| Crystal | System | Theory | Remark | Shortest Zn-Si contact [Å] | Shortest Zn-Ni contact [Å] | Bader charge on the zinc solute [e] | Additional expansion perpendicular to the boundary plane vs. the clean boundary [Å] |
|---|---|---|---|---|---|---|---|
| Zn on the Ni site at the (110) twin boundary in MnP-type NiSi | with 2.94 solute atoms per square nanometre | r2SCAN | the solute changed the boundary's structure | 2.43 | 2.56 | 0.23 | 0.13 |